DFT results

At the r2SCAN+rVV10//rev-vdW-DF2 level, CH3 adsorbed on Mo(110) (lateral cell area: 1.12 nm²) (remark: at best metastable in rev-vdW-DF2; a forced packing, past saturation) shows an average E_ads at 12.5 adsorbates/nm², negative for exothermic adsorption of -1.50 eV.
According to optB88-vdW//rev-vdW-DF2, NH3 adsorbed on Ru(10-15) (lateral cell area: 1.35 nm²) has an average E_ads at 0.7 adsorbates/nm², negative for exothermic adsorption of -1.33 eV, an average E_ads at 3.0 adsorbates/nm², negative for exothermic adsorption of -1.14 eV, an average E_ads at 4.4 adsorbates/nm², negative for exothermic adsorption of -1.02 eV and an average E_ads at 5.9 adsorbates/nm², negative for exothermic adsorption of -0.93 eV.